HSE06 on r2SCAN geometries run on amorphous InGaZnO4 cooled from the melt at 3 K/ps, Ga atom (bonded to 4 O; 3.36 Å from the defect) at an O vacancy (charge +2; the missing O was bonded to 1 In, 1 Ga and 2 Zn; nearest metals Zn at 2.1 Å, Zn at 2.2 Å, Ga at 2.2 Å, In at 2.3 Å and Ga at 2.9 Å) (remark: such values missed their lab check; a learned potential made the glass) finished: quadrupole coupling C_Q of ⁷¹Ga = -22.5 MHz